Calculations on the (110) surface of LaSc5Zn4 in P4/mmm (7.0 Å film) with MACE-MPA-0 (machine-learned potential) yield a surface energy γ of 1.1 J/m2.